Relaxed structures from a DFT study of S on P's site at the P core of the 30° Shockley partial in GaP (F-43m)

They can include metastable forms and reference structures, such as a clean host or a free molecule. Learned potentials proposed many of the starting structures, and made any amorphous part.

The defect in the dipole's cell (Ga288P287S, charge -2, net moment 1 μB), relaxed in r2SCAN:
576
Lattice="20.6184 -18.908 0.9328 19.5518 18.908 -0.8187 0 0 15.4207" pbc="T T T"
P 12.017 9.044 -0.346
Ga 27.63 9.857 -0.273
P 16.532 5.893 -0.179
Ga 25.445 6.686 -0.196
P 18.743 9.035 -0.156
P 25.419 9.043 -0.198
Ga 14.261 9.823 -0.225
P 14.286 12.19 -0.197
Ga 16.585 3.531 -0.117
Ga 23.288 3.536 -0.094
P 23.227 5.894 -0.145
Ga 18.762 6.674 -0.145
Ga 20.972 9.822 -0.149
P 20.981 12.183 -0.113
Ga 16.529 12.97 -0.123
Ga 23.207 12.975 -0.141
P 23.241 15.334 -0.064
Ga 14.521 0.383 0.033
P 16.589 15.33 -0.037
Ga 18.832 16.132 -0.009
P 12.327 -0.425 0.066
Ga 12.449 -2.776 0.248
Ga 25.827 -2.746 0.226
Ga 10.29 -5.93 0.436
P 10.259 -3.586 0.417
P 30.426 -3.448 0.387
Ga 30.409 -5.836 0.479
P 8.072 -6.711 0.577
Ga 5.913 -2.775 0.697
Ga 32.694 -2.701 0.827
P 6.047 -0.41 0.882
Ga 3.861 0.401 0.927
P 39.616 -0.408 1.08
Ga 37.424 0.398 1.13
P 32.867 -0.354 1.232
P 4.078 2.765 1.165
Ga 6.352 3.525 1.24
P 6.394 5.897 1.331
Ga 33.166 3.605 1.443
P 33.204 5.953 1.478
Ga 8.647 6.657 1.493
P 10.955 2.687 1.623
P 30.953 2.889 1.609
Ga 28.761 6.741 1.61
P 28.746 9.085 1.632
Ga 10.896 9.859 1.555
Ga 13.197 3.508 1.726
P 13.155 5.88 1.654
P 26.562 5.908 1.723
Ga 15.394 6.669 1.734
P 15.385 9.035 1.715
Ga 24.307 9.823 1.74
P 17.725 2.747 1.83
P 24.407 2.75 1.837
Ga 19.946 3.531 1.843
Ga 26.615 3.546 1.775
P 19.887 5.891 1.789
Ga 22.11 6.676 1.782
P 22.085 9.035 1.775
Ga 17.622 9.82 1.769
P 17.64 12.183 1.805
P 24.302 12.178 1.775
Ga 19.874 12.973 1.825
P 28.887 -0.39 1.881
Ga 24.534 0.391 1.934
P 19.925 15.334 1.907
Ga 22.159 16.137 1.888
P 15.646 -0.4 1.981
P 22.324 -0.402 1.968
Ga 11.252 0.364 1.991
Ga 17.852 0.389 1.96
P 18.009 -16.141 2.125
Ga 20.235 -15.345 2.097
P 20.235 -3.544 2.099
Ga 15.766 -2.757 2.108
Ga 22.457 -2.76 2.104
P 20.299 -12.982 2.169
Ga 15.867 -12.18 2.221
Ga 22.532 -12.198 2.183
P 15.871 -9.825 2.241
P 22.553 -9.834 2.205
Ga 18.091 -9.043 2.201
P 18.07 -6.685 2.18
P 24.781 -6.691 2.219
Ga 13.61 -5.91 2.24
Ga 20.292 -5.902 2.167
P 13.563 -3.556 2.179
P 26.974 -3.536 2.196
Ga 29.205 -2.708 2.237
S 9.156 -0.584 2.219
Ga 30.939 0.631 2.241
Ga 11.417 -9.05 2.349
Ga 24.79 -9.056 2.251
Ga 27.016 -5.898 2.288
P 29.282 -9.865 2.389
P 11.397 -6.701 2.357
P 31.534 -6.666 2.441
Ga 9.182 -2.884 2.395
Ga 6.968 -5.945 2.529
P 6.966 -3.596 2.602
Ga 33.786 -5.911 2.652
P 33.838 -3.548 2.737
Ga 36.105 -2.778 2.832
P 2.749 -0.401 2.849
Ga 7.139 0.389 2.844
Ga 0.549 0.4 2.912
P 36.33 -0.419 3.039
Ga 34.141 0.362 3.132
P 7.493 2.718 3.183
P 34.249 2.752 3.327
Ga 32.097 6.736 3.419
Ga 9.781 3.447 3.494
Ga 29.887 3.703 3.547
P 9.772 5.84 3.455
P 29.859 6.026 3.539
P 12.016 9.043 3.509
Ga 12.011 6.66 3.558
Ga 14.258 9.827 3.631
Ga 27.636 9.843 3.582
P 14.357 2.738 3.691
P 27.728 2.761 3.696
Ga 16.585 3.529 3.739
P 16.531 5.891 3.676
P 23.231 5.893 3.708
Ga 18.761 6.673 3.71
Ga 25.448 6.688 3.657
P 18.743 9.034 3.698
P 25.42 9.043 3.657
Ga 20.972 9.821 3.707
P 14.281 12.196 3.659
P 20.981 12.181 3.743
Ga 16.525 12.972 3.736
Ga 23.208 12.973 3.72
Ga 27.801 0.378 3.824
P 21.074 2.745 3.781
Ga 23.287 3.534 3.759
P 16.58 15.334 3.826
P 23.244 15.332 3.795
Ga 18.824 16.133 3.849
P 18.993 -0.4 3.892
P 25.607 -0.403 3.899
Ga 14.517 0.381 3.898
Ga 21.2 0.387 3.881
P 21.338 -16.139 4.016
Ga 23.584 -15.349 4.03
P 16.895 -3.545 4.037
Ga 19.106 -2.757 4.013
P 12.316 -0.423 3.958
Ga 16.905 -15.348 4.069
P 16.965 -12.984 4.133
P 23.647 -12.984 4.111
Ga 19.188 -12.196 4.103
P 19.203 -9.834 4.126
Ga 21.431 -9.05 4.128
P 21.415 -6.689 4.104
Ga 16.949 -5.901 4.104
Ga 23.645 -5.91 4.131
P 23.59 -3.55 4.055
Ga 12.45 -2.778 4.11
Ga 25.818 -2.755 4.089
Ga 25.894 -12.209 4.181
P 25.919 -9.837 4.192
Ga 14.758 -9.042 4.176
P 14.735 -6.69 4.158
P 28.172 -6.669 4.241
P 30.439 -3.445 4.238
P 12.542 -9.828 4.254
Ga 28.163 -9.05 4.292
Ga 10.29 -5.935 4.31
Ga 30.413 -5.834 4.332
P 10.261 -3.585 4.334
P 8.073 -6.719 4.438
Ga 5.919 -2.784 4.581
Ga 32.729 -2.733 4.67
Ga 31.003 0.628 4.723
P 6.069 -0.422 4.76
Ga 3.874 0.398 4.79
P 39.591 -0.405 4.937
Ga 37.389 0.397 5.005
P 4.08 2.762 5.021
P 33.05 -0.411 5.076
Ga 6.35 3.522 5.109
P 6.394 5.895 5.182
Ga 33.185 3.611 5.274
P 33.21 5.957 5.324
P 30.987 2.873 5.425
Ga 8.648 6.654 5.354
Ga 10.895 9.858 5.411
P 10.959 2.684 5.481
P 13.156 5.879 5.511
Ga 28.756 6.744 5.493
P 28.745 9.084 5.5
Ga 13.193 3.506 5.586
Ga 26.607 3.548 5.612
P 19.888 5.89 5.643
P 26.557 5.909 5.579
Ga 15.393 6.67 5.589
Ga 22.111 6.674 5.636
P 15.386 9.036 5.568
P 22.082 9.031 5.63
Ga 17.622 9.818 5.623
Ga 24.304 9.817 5.597
P 24.298 12.17 5.634
P 29.061 -0.34 5.727
P 17.729 2.747 5.684
P 24.4 2.749 5.692
Ga 19.949 3.531 5.698
P 17.641 12.18 5.658
Ga 19.874 12.971 5.679
Ga 22.156 16.136 5.746
P 15.676 -0.404 5.821
P 22.304 -0.405 5.832
Ga 17.873 0.389 5.805
Ga 24.504 0.389 5.811
P 19.924 15.331 5.758
Ga 11.137 0.337 5.866
P 18 -16.141 5.983
Ga 20.231 -15.346 5.955
P 20.297 -12.982 6.024
Ga 22.532 -12.197 6.039
P 18.068 -6.685 6.035
Ga 20.29 -5.903 6.023
P 13.577 -3.564 6.03
P 20.231 -3.545 5.955
P 26.995 -3.518 6.048
Ga 15.775 -2.761 5.958
Ga 22.452 -2.762 5.961
Ga 15.871 -12.177 6.073
P 15.872 -9.823 6.095
P 22.554 -9.832 6.06
Ga 24.793 -9.052 6.109
Ga 18.091 -9.042 6.055
P 24.787 -6.685 6.075
Ga 13.618 -5.917 6.092
Ga 27.025 -5.886 6.142
Ga 29.233 -2.677 6.086
P 29.282 -9.868 6.245
Ga 11.426 -9.077 6.198
P 11.417 -6.739 6.199
P 31.531 -6.666 6.298
Ga 9.176 -2.85 6.322
Ga 6.963 -5.952 6.392
Ga 33.782 -5.909 6.516
P 6.967 -3.614 6.476
P 33.825 -3.545 6.614
Ga 36.087 -2.765 6.695
P 2.741 -0.402 6.695
Ga 7.132 0.373 6.743
P 9.222 -0.586 6.797
Ga 0.551 0.401 6.752
P 36.262 -0.4 6.923
Ga 34.055 0.424 7.047
P 7.47 2.72 7.046
P 34.234 2.789 7.192
Ga 9.768 3.434 7.347
P 9.771 5.833 7.313
Ga 32.096 6.716 7.274
Ga 29.892 3.594 7.383
P 29.875 5.95 7.386
Ga 12.008 6.659 7.412
P 12.016 9.042 7.364
Ga 27.627 9.846 7.44
P 14.368 2.735 7.544
P 27.708 2.774 7.542
P 16.534 5.894 7.531
Ga 25.443 6.68 7.515
P 25.417 9.035 7.514
Ga 14.259 9.822 7.485
P 14.285 12.189 7.512
Ga 27.875 0.422 7.619
P 21.074 2.744 7.638
Ga 16.588 3.532 7.592
Ga 23.288 3.534 7.616
P 23.226 5.892 7.565
Ga 18.763 6.675 7.565
P 18.743 9.035 7.554
Ga 20.971 9.821 7.563
P 20.977 12.18 7.599
Ga 16.527 12.969 7.587
Ga 23.202 12.974 7.576
P 25.662 -0.392 7.727
Ga 14.572 0.375 7.743
Ga 21.189 0.385 7.745
P 16.586 15.33 7.671
P 23.235 15.33 7.652
Ga 18.827 16.132 7.7
P 12.403 -0.426 7.773
P 18.985 -0.4 7.755
P 21.339 -16.139 7.869
Ga 16.903 -15.342 7.929
Ga 23.586 -15.349 7.89
P 16.894 -3.546 7.895
P 23.596 -3.543 7.908
Ga 19.105 -2.758 7.87
Ga 25.825 -2.746 7.937
P 16.962 -12.979 7.99
P 23.647 -12.985 7.965
Ga 19.187 -12.194 7.959
Ga 25.897 -12.22 8.04
P 19.203 -9.831 7.981
P 25.92 -9.845 8.048
Ga 14.754 -9.049 8.032
Ga 21.432 -9.048 7.983
P 14.734 -6.696 8.016
P 21.416 -6.686 7.959
Ga 16.947 -5.903 7.961
Ga 23.648 -5.905 7.985
Ga 12.46 -2.784 7.96
P 12.54 -9.845 8.113
Ga 28.162 -9.052 8.148
P 28.169 -6.671 8.097
P 30.426 -3.447 8.097
Ga 10.319 -6.015 8.158
Ga 30.409 -5.835 8.189
P 10.315 -3.708 8.163
P 8.076 -6.726 8.294
Ga 5.901 -2.758 8.433
Ga 32.695 -2.7 8.537
P 5.983 -0.4 8.64
Ga 3.819 0.398 8.661
P 39.609 -0.407 8.778
Ga 37.419 0.398 8.832
P 32.869 -0.353 8.941
P 4.069 2.761 8.883
Ga 6.352 3.505 8.977
P 6.393 5.884 9.047
Ga 33.166 3.606 9.155
P 33.202 5.954 9.191
Ga 8.646 6.652 9.208
P 10.978 2.679 9.333
P 30.953 2.889 9.32
Ga 28.76 6.734 9.321
P 28.748 9.075 9.343
Ga 10.894 9.858 9.266
Ga 13.199 3.512 9.434
P 13.161 5.884 9.363
P 26.561 5.903 9.434
Ga 15.396 6.673 9.444
P 15.386 9.038 9.425
P 17.729 2.748 9.54
P 24.405 2.748 9.548
Ga 26.614 3.543 9.486
P 19.888 5.891 9.499
Ga 22.11 6.675 9.493
P 22.083 9.032 9.486
Ga 17.622 9.82 9.479
Ga 24.304 9.82 9.45
P 17.637 12.182 9.515
P 24.301 12.172 9.485
Ga 19.869 12.972 9.535
P 9.136 -0.607 9.556
P 28.887 -0.389 9.592
Ga 24.532 0.389 9.646
Ga 19.947 3.532 9.553
P 19.915 15.331 9.617
Ga 22.144 16.136 9.6
P 15.681 -0.403 9.692
P 22.322 -0.403 9.681
Ga 11.243 0.327 9.681
Ga 17.874 0.39 9.673
P 18.006 -16.141 9.835
Ga 20.232 -15.344 9.808
P 20.233 -3.543 9.811
Ga 15.776 -2.761 9.818
Ga 22.455 -2.76 9.816
P 20.297 -12.981 9.878
Ga 15.866 -12.179 9.933
Ga 22.531 -12.198 9.893
P 22.552 -9.834 9.914
Ga 18.09 -9.042 9.912
P 18.068 -6.684 9.892
P 24.78 -6.692 9.93
Ga 20.29 -5.902 9.879
P 13.58 -3.564 9.888
P 26.973 -3.536 9.906
Ga 29.204 -2.708 9.948
P 15.869 -9.824 9.953
Ga 24.79 -9.057 9.962
Ga 13.618 -5.917 9.95
Ga 27.016 -5.899 9.998
Ga 30.94 0.63 9.952
P 29.281 -9.869 10.1
Ga 11.43 -9.09 10.063
P 11.425 -6.758 10.073
Ga 9.198 -2.861 10.076
P 31.533 -6.667 10.151
Ga 6.964 -5.94 10.242
P 6.976 -3.602 10.316
Ga 33.786 -5.911 10.362
P 33.837 -3.548 10.447
Ga 36.104 -2.777 10.542
P 2.696 -0.403 10.564
Ga 7.264 0.318 10.608
Ga 0.515 0.403 10.623
P 36.333 -0.418 10.748
Ga 34.143 0.362 10.842
P 7.503 2.693 10.906
P 34.248 2.753 11.039
Ga 32.098 6.733 11.139
Ga 9.782 3.435 11.194
P 9.777 5.834 11.165
P 12.017 9.045 11.219
Ga 29.887 3.702 11.259
P 29.86 6.024 11.252
Ga 12.012 6.662 11.264
Ga 14.259 9.828 11.341
Ga 27.635 9.841 11.29
P 14.364 2.74 11.397
P 27.728 2.761 11.407
Ga 16.587 3.531 11.447
P 16.533 5.893 11.386
P 23.23 5.892 11.419
Ga 18.763 6.674 11.42
Ga 25.447 6.686 11.368
P 18.743 9.035 11.409
P 25.419 9.04 11.367
Ga 20.971 9.822 11.417
P 14.28 12.197 11.37
Ga 16.524 12.973 11.446
Ga 23.204 12.975 11.426
Ga 27.801 0.377 11.535
P 21.073 2.745 11.492
Ga 23.286 3.533 11.47
P 20.979 12.181 11.452
P 16.578 15.334 11.538
P 23.24 15.332 11.5
P 12.355 -0.421 11.645
P 18.992 -0.399 11.614
P 25.607 -0.403 11.61
Ga 14.536 0.381 11.591
Ga 21.199 0.387 11.598
Ga 18.82 16.134 11.561
P 21.33 -16.138 11.727
Ga 23.578 -15.346 11.744
Ga 19.106 -2.756 11.728
Ga 16.904 -15.348 11.78
P 16.964 -12.983 11.845
P 23.644 -12.982 11.821
Ga 19.187 -12.196 11.814
P 19.202 -9.833 11.837
Ga 21.43 -9.05 11.838
P 21.414 -6.689 11.815
Ga 16.949 -5.9 11.819
Ga 23.645 -5.909 11.842
P 16.895 -3.544 11.755
P 23.589 -3.549 11.766
Ga 12.449 -2.777 11.805
Ga 25.817 -2.754 11.8
Ga 25.895 -12.215 11.894
P 25.92 -9.841 11.903
Ga 14.757 -9.041 11.891
P 14.735 -6.689 11.876
P 30.439 -3.445 11.948
P 12.544 -9.833 11.983
Ga 28.163 -9.052 12.002
P 28.172 -6.669 11.951
Ga 10.304 -5.962 11.996
Ga 30.413 -5.835 12.042
P 10.283 -3.636 11.995
P 8.078 -6.725 12.142
Ga 5.909 -2.76 12.277
Ga 32.73 -2.733 12.381
Ga 31.006 0.627 12.434
P 6 -0.403 12.475
Ga 3.834 0.397 12.487
P 39.583 -0.405 12.658
Ga 37.384 0.396 12.721
P 4.074 2.761 12.729
P 33.053 -0.412 12.788
Ga 6.357 3.504 12.81
P 6.395 5.884 12.895
Ga 33.186 3.61 12.988
P 33.211 5.956 13.043
P 30.988 2.872 13.137
Ga 8.647 6.651 13.057
Ga 10.894 9.858 13.121
P 10.977 2.688 13.188
P 13.162 5.887 13.218
Ga 28.757 6.747 13.204
P 28.745 9.088 13.21
P 9.071 -0.554 13.332
Ga 13.197 3.516 13.288
Ga 26.607 3.55 13.323
P 26.558 5.91 13.29
Ga 15.397 6.674 13.298
Ga 22.111 6.675 13.346
P 15.388 9.039 13.278
P 22.084 9.033 13.34
Ga 17.624 9.82 13.333
Ga 24.305 9.821 13.304
P 24.301 12.174 13.338
P 29.062 -0.34 13.438
P 17.726 2.748 13.396
P 24.4 2.75 13.404
Ga 19.947 3.53 13.409
P 19.887 5.89 13.354
P 17.642 12.181 13.368
Ga 19.875 12.972 13.388
Ga 22.156 16.138 13.448
P 15.656 -0.4 13.543
P 22.304 -0.405 13.546
Ga 11.16 0.332 13.538
Ga 17.86 0.39 13.525
Ga 24.504 0.39 13.523
P 19.925 15.332 13.469
P 17.998 -16.141 13.695
Ga 20.227 -15.345 13.665
P 20.295 -12.982 13.735
Ga 22.531 -12.196 13.749
P 18.068 -6.684 13.749
Ga 20.289 -5.903 13.735
P 13.567 -3.555 13.741
P 20.231 -3.545 13.669
Ga 15.768 -2.757 13.673
Ga 22.452 -2.762 13.673
Ga 15.871 -12.176 13.786
P 15.872 -9.822 13.809
P 22.554 -9.831 13.77
Ga 24.793 -9.051 13.817
Ga 18.091 -9.041 13.768
P 24.787 -6.684 13.785
Ga 13.612 -5.909 13.806
P 26.995 -3.518 13.759
Ga 29.233 -2.677 13.796
Ga 11.421 -9.06 13.921
P 11.406 -6.716 13.923
Ga 27.026 -5.886 13.852
Ga 9.167 -2.77 13.913
P 29.282 -9.869 13.954
P 31.531 -6.666 14.009
Ga 6.966 -5.94 14.087
Ga 33.782 -5.909 14.227
P 6.977 -3.604 14.162
P 33.826 -3.545 14.326
Ga 36.088 -2.766 14.408
P 2.736 -0.401 14.413
Ga 7.26 0.35 14.418
Ga 0.548 0.401 14.474
P 36.263 -0.402 14.641
Ga 34.056 0.422 14.761
P 7.488 2.712 14.757
P 34.235 2.787 14.904
Ga 9.766 3.443 15.033
P 9.775 5.839 15.021
Ga 32.093 6.726 14.989
Ga 29.893 3.597 15.094
P 29.875 5.954 15.097
Ga 12.011 6.661 15.118
Ga 27.877 0.423 15.329
P 14.359 2.74 15.253
P 21.073 2.745 15.349
P 27.709 2.776 15.252
P 25.664 -0.392 15.437
P 18.978 -0.4 15.47
Ga 21.185 0.386 15.458
P 21.339 -16.138 15.579
Ga 16.904 -15.343 15.641
Ga 23.585 -15.347 15.59
P 16.888 -3.544 15.609
P 23.597 -3.543 15.618
Ga 19.101 -2.757 15.583
P 16.964 -12.98 15.701
P 23.647 -12.983 15.675
Ga 19.188 -12.194 15.67
Ga 25.896 -12.216 15.742
P 19.205 -9.832 15.692
Ga 14.752 -9.044 15.745
Ga 21.433 -9.048 15.694
P 14.729 -6.69 15.729
P 21.418 -6.687 15.669
Ga 16.944 -5.901 15.674
Ga 23.649 -5.905 15.695
P 12.535 -9.832 15.832
P 25.92 -9.842 15.757
P 28.17 -6.67 15.807
Ga 28.162 -9.052 15.856
